Computed values

| Formula | Space group | Functional | Remark | Energy relative to the R-3m structure [meV/atom] |
|---|---|---|---|---|
| CaGa2 | I41/amd | DFT (PBE) | doubtful: it includes the strain energy of another functional's geometry | -120.2 |